First-principles data

| Compound | Space group | Method | Remark | Result |
|---|---|---|---|---|
| Cd₂HgS₃ | Cc, No. 9 | AMSET without the carriers' screening of phonons (r²SCAN's bands fitted to HSE06's, with spin-orbit coupling) | - | Fröhlich scattering fraction for holes in the impurity-free crystal at 300 K 90 %; ratio of the maximum p-type power factor along the best axis to the worst-axis power factor at the same carrier concentration (AMSET, 300 K) 1.0; peak thermoelectric power factor (PF) for holes along the most favorable axis calculated with AMSET at 300 K 9.4 μW/(cm K²); AMSET-predicted p-type electrical conductivity at a carrier density of 10¹⁹ cm⁻³ and T = 300 K 21 S/cm; hole mobility at p = 10¹⁹ cm⁻³ and 300 K (AMSET) 13 cm² V⁻¹ s⁻¹ |
| Fe₅Ir | P-3m1, No. 164 | r2SCAN | - | G-modulus 74 GPa; Young modulus 198 GPa |
| A15 Nb3Sn | Pm-3n | Meep, on r²SCAN | - | 193 nm extinction ratio as a wire-grid polarizer 22.2 dB; WGP transmission T (λ = 193 nm) 32 % |
| Li3Co3Ge6O16 | P21 | r²SCAN+U | the magnetic order is undecided | net magnetic moment μ 0.00 μB/atom |